| formula | symmetry | theory | mean Cu–neighbor distance (6 nearest neighbors) [angstrom] | mean Ag–neighbor distance (6 nearest neighbors) [angstrom] |
|---|---|---|---|---|
| RbCuAg2TeSe | Cm, #8 | HSE06 hybrid DFT | 2.711 | 2.830 |
| Ta4Cu3AgAl4 | P2/m, #10 | r2SCAN meta-GGA | 2.481 | 2.534 |